Computed values

- Mg2PtCd in Fm-3m, No. 225: DFT-PBE total magnetic moment per atom 0.00 μB per atom
- Cr2CoP3 in P63/mmc: DFT (r2SCAN) highest zone-centre vibrational wavenumber excluding the longitudinal-optical (LO) shift 434 1/cm, lowest optical phonon frequency 98 1/cm, phonon ω_rms 304 1/cm
- Sr3W2O9 in C2/c, No. 15: r2SCAN, of the electrons alone, at long wavelengths n 2.085, Δn 0.119
- titanium phosphide in P6_3/mmc, No. 194: PBEsol with the coupling to phonons Sommerfeld coefficient 1.93 mJ/(mol K²)
- SnClF in Pnma: r2SCAN+rVV10 computed energy band gap 3.31 eV
- V2Pd in P4/nmm: DFT (r2SCAN) spectrally averaged (700–1350 nm) volume-normalised absorption of a small nanosphere in water 3.4 μm² per μm³, spectrally averaged (400–700 nm) volume-normalised absorption of a small nanosphere in water 10.6 μm² per μm³
- rhombohedral perovskite BiAlO3: hybrid DFT (HSE06) computed smallest valence-to-conduction band separation at the same k-point 4.22 eV, bandgap calculated with spin–orbit coupling (SOC) 3.83 eV, crystal density 8.49 g/cm³, formation energy ΔE_cp relative to the most competing phases 70 meV atom⁻¹; vs expt.: density 8.201 g/cm³ (perovskite, from unit-cell volume)
- Mg6PdCd2 in P-62m, No. 189: DFT (r2SCAN) ΔH_f -0.25 eV atom⁻¹
- InPS4 in Pc: r2SCAN+rVV10 wavenumber of the lowest optical phonon at the Γ point 59 1/cm, top of the phonon spectrum at Γ with the LO–TO correction applied 586 1/cm, average frequency ω_avg of the polar lattice vibrations 117 1/cm
- PaP in Fm-3m, No. 225: phonons alone in PBEsol, at 300 K electron λ_mfp(300 K) 20.6 nm
- LiY3SiSe7 in P6_3, No. 173: r2SCAN+rVV10 wavenumber of the lowest optical phonon at the Γ point 47 1/cm, top of the phonon spectrum at Γ with the LO–TO correction applied 450 1/cm, average frequency ω_avg of the polar lattice vibrations 125 1/cm
- silver tetrachloroaurate in C2/c, No. 15: optB86b-vdW crystal density 5.11 g/cm³, formation energy ΔE_cp relative to the most competing phases -43 meV atom⁻¹
- LiCa4Al3N6 in C2: DFT (r2SCAN) crystal density 3.04 g/cm³, formation energy ΔE_cp relative to the most competing phases 155 meV atom⁻¹, cohesive energy 4.67 eV atom⁻¹
- WNiOs2 in Cmcm, No. 63: DFT (r2SCAN) ΔH_f -0.07 eV atom⁻¹
- CaNbVO6 in P1: DFT-PBEsol total magnetic moment per atom 0.00 μB per atom
- Hf3Ru2Pd in P-3m1: DFT (r2SCAN) volume per atom 17.2 Å3/atom
- RbNa2CuCl4 in Cmcm: hybrid DFT (HSE06) computed energy band gap 4.18 eV
- double perovskite Ba2LuNbO6: DFT (r2SCAN) highest zone-centre vibrational wavenumber excluding the longitudinal-optical (LO) shift 805 1/cm, position of the strongest Raman peak between 120 and 400 cm⁻¹ 383 1/cm, Raman scattering efficiency of the strongest peak in the 120–400 cm⁻¹ range 56.1 10⁻⁹ per cm and steradian, total Raman efficiency S_tot in the 120–400 cm⁻¹ window without LO lines 56.1 10⁻⁹ per cm and steradian, fraction of the full spectrum's integrated Raman intensity due to the strongest line from 120 to 400 cm⁻¹ 16 %
- CsFeO2 in I-42d, No. 122: r2SCAN+U total magnetic moment per atom 0.00 μB per atom
- Li5Bi6 in Immm, No. 71: DFT (r2SCAN) total magnetic moment per atom 0.00 μB per atom
- Ca2ScO3 in C2/m: DFT (r2SCAN) crystal density 3.80 g/cm³, formation energy ΔE_cp relative to the most competing phases 80 meV atom⁻¹, cohesive energy 5.93 eV atom⁻¹, electronic DOS g(E_F) 0.26 per eV per atom
- TaNiSi in Pnma, No. 62: DFT (r2SCAN) ΔH_f -0.71 eV atom⁻¹
- copper gallium telluride in C222, No. 21: DFT (r2SCAN) total magnetic moment per atom 0.00 μB per atom
- MgIr4Al3 in Im-3m: DFT-PBEsol total magnetic moment per atom 0.00 μB per atom